First-principles data

At the PET-OMAD-S (machine-learned potential) level, Rb2TaSBr5 (I4mm) (remark: without LO-TO splitting) shows a highest optical phonon frequency at Γ of 461 1/cm.